Within r2SCAN+rVV10, C13H12S2 [#18] is found to have a distance to the next valence band of 0.00 eV.

O4PSn [#14] was studied in DFT (r2SCAN), where its distance to the next valence band equals 0.00 eV.

C26H26N2O3S [#1] was studied in r2SCAN+rVV10, where its distance to the next valence band equals 0.80 eV.

Within r2SCAN+rVV10, TeZn [#164] is found to have a distance to the next valence band of 0.00 eV.

Within r2SCAN+rVV10, BiK3Te6Tm2 [#12] is found to have a distance to the next valence band of 0.00 eV.

SnSrTe2 [#123] was studied in r2SCAN+rVV10, where its distance to the next valence band equals 1.34 eV.

Within DFT (r2SCAN), Be3Rb2Se4 [#72] is found to have a distance to the next valence band of 0.00 eV.

SnTe3Th [#11] was studied in r2SCAN+rVV10, where its distance to the next valence band equals 0.58 eV.

melilite-type Be2GeLa2O7 was studied in DFT (r2SCAN), where its distance to the next valence band equals 0.18 eV.

Within r2SCAN+rVV10, CeCl9Cs3Li2 [#164] is found to have a distance to the next valence band of 0.00 eV.

C15H15N5O2 [#2] was studied in r2SCAN+rVV10, where its distance to the next valence band equals 0.01 eV.

Ir3MgNb2Sb3 [#9] was studied in DFT (r2SCAN), where its distance to the next valence band equals 0.09 eV.